Sr2SbBr [R-3m], neutral Sb vacancy, 28-atom cell | HSE06 hybrid DFT | largest local magnetic moment (spin contribution): 0.009 μB
C1 Sb2 Ti4 [No. 139], (001) surface, thickness t = 7.0 Å | PET-OMAD-S (machine-learned potential) | surface energy per unit area: 0.5 J/m2
In1 Ni1 Pd1 Y1 [No. 216] | HSE06 hybrid DFT (remark: doubtful: it includes the strain energy of another functional's geometry) | E_form: -0.7 eV/atom
Se4 Sn3 [No. 12], (110) surface, thickness t = 11.5 Å | DFT-LDA (remark: doubtful: it includes the strain energy of another functional's geometry) | surface energy per unit area: 0.5 J/m2